Within r2SCAN, KNa(O₂)₃ (P1̄, No. 2) is found to have a nearest neighbours (O–O) of 1.27 Å, a nearest neighbours (Na–O) of 2.42 Å and a nearest neighbours (K–O) of 2.68 Å.

Sc₂Ni₉Sn (P4/mmm, No. 123) was studied in r2SCAN, where its nearest neighbours (Ni–Ni) equals 2.58 Å, its nearest neighbours (Sc–Ni) equals 2.59 Å and its nearest neighbours (Ni–Sn) equals 2.60 Å.

Sr₂ZnIn₄Ga₃ (P4̄m2, No. 115) was studied in r2SCAN, where its nearest neighbours (In–Ga) equals 2.66 Å, its nearest neighbours (Zn–In) equals 2.75 Å and its nearest neighbours (Sr–In) equals 3.52 Å.

Within r2SCAN+U, Ba₂Mn(HPO₄)₂(H₂PO₄)₂ (P2₁/c, No. 14) is found to have a nearest neighbours (H–O) of 1.00 Å, a nearest neighbours (P–O) of 1.51 Å, a nearest neighbours (Mn–O) of 2.15 Å and a nearest neighbours (Ba–O) of 2.67 Å.

Within r2SCAN, Zr₆IrZn₃ (P2₁/m, No. 11) is found to have a nearest neighbours (Zr–Ir) of 2.72 Å, a nearest neighbours (Zr–Zn) of 2.79 Å and a nearest neighbours (Zr–Zr) of 2.94 Å.

Within r2SCAN, RaGaAlO4 (P321) is found to have a nearest neighbours (Al–O) of 1.75 Å, a nearest neighbours (Ga–O) of 1.83 Å and a nearest neighbours (Ra–O) of 2.92 Å.

Within r2SCAN, sodium sulfide (P6₃/mmc, No. 194) is found to have a nearest neighbours (Na–S) of 2.67 Å and a nearest neighbours (Na–Na) of 3.13 Å.

Within r2SCAN, Ca₅Sn₃ (P6₃/mcm, No. 193) is found to have a nearest neighbours (Ca–Sn) of 3.20 Å.

TiMn4Al (F-43m) was studied in r2SCAN, where its nearest neighbours (Mn–Mn) equals 2.39 Å, its nearest neighbours (Mn–Al) equals 2.83 Å and its nearest neighbours (Ti–Mn) equals 2.84 Å.

Within r2SCAN, MgFeP (P4/nmm) is found to have a nearest neighbours (Fe–P) of 2.45 Å and a nearest neighbours (Mg–P) of 2.61 Å.

Within r2SCAN, AuIrS₂ (P6₃/mmc, No. 194) is found to have a nearest neighbours (Au–S) of 2.30 Å and a nearest neighbours (Ir–S) of 2.37 Å.

La₂Pd (Pnma, No. 62) was studied in r2SCAN, where its nearest neighbours (La–Pd) equals 2.85 Å.

Sc₄Pt₂Ag₃ (P3̄m1, No. 164) was studied in r2SCAN, where its nearest neighbours (Ag–Ag) equals 2.68 Å, its nearest neighbours (Sc–Pt) equals 2.74 Å and its nearest neighbours (Sc–Ag) equals 2.88 Å.

Within r2SCAN, CaAg4Zn8 (I4/mmm) is found to have a nearest neighbours (Zn–Zn) of 2.54 Å, a nearest neighbours (Ag–Zn) of 2.64 Å and a nearest neighbours (Ca–Zn) of 3.20 Å.

CoPd₂Au (R3̄m, No. 166) was studied in r2SCAN, where its nearest neighbours (Co–Pd) equals 2.60 Å and its nearest neighbours (Au–Au) equals 2.76 Å.

Within r2SCAN, RhZn₃ (I4/mmm, No. 139) is found to have a nearest neighbours (Rh–Zn) of 2.64 Å and a nearest neighbours (Zn–Zn) of 2.64 Å.